First-principles data

Calculations on substitutional samarium on the cadmium site in ZnCd2Te2Se (Cmc21) with r²SCAN+rVV10 with HSE06 band edges (remark: 4f levels left out) yield a transition level above valence band (+1/0) of 1.73 eV and a transition level below conduction band (+1/0) of 0.02 eV.

Calculations on substitutional fluorine on the oxygen site in triclinic V2Mg2O7 (2i site at (0.13, 0.46, 0.79)) with r²SCAN with HSE06 band edges yield a transition level above valence band (+1/0) of 2.78 eV, a transition level below conduction band (+1/0) of 1.53 eV, a transition level above valence band (0/-1) of 4.18 eV and a transition level below conduction band (0/-1) of 0.14 eV.

With HSE, we obtain for substitutional chlorine on the oxygen site in Cd2HgO3 (R-3m) (at (0, 0, 0.5) on the 3b Wyckoff position) (remark: further charges may be stable) a transition level above valence band (+1/0) of 1.30 eV and a transition level below conduction band (+1/0) of 0.02 eV.

With HSE, we obtain for substitutional carbon on the bismuth site in BiAgCa (P63mc) a transition level above valence band (0/-1) of 0.00 eV and a transition level below conduction band (0/-1) of 0.13 eV.